## step in which adsorbed CH₃C(CH₂)(O)C(CH₂)CH₂ and adsorbed O react to give adsorbed CH₃C(CH₂)(O)C(CH)CH₂ and adsorbed OH on Ru(10-11)
optB88-vdW//rev-vdW-DF2 results
remark: not checked against measurements
reaction energy at infinite separation of the adsorbed species: 0.35 eV